| formula | space group | system | theory | result |
|---|---|---|---|---|
| (11-20) AlB3P2As2 surface | P3m1, No. 156 | 6.7 Å thick | r²SCAN | calculated energy gap 1.1 eV |
| FeCo6Ni2 | - | (001) film, about 10 Å thick (on the ordered crystal's own axes), with Mn for the outermost Co | DFT-LDA | electronic density of states near the Fermi level (within about 0.2 eV) 1.455 states/eV per atom; spin polarisation of the electronic states near the Fermi level -28.97 %; largest single-site spin moment (m_max) 3.316 μB |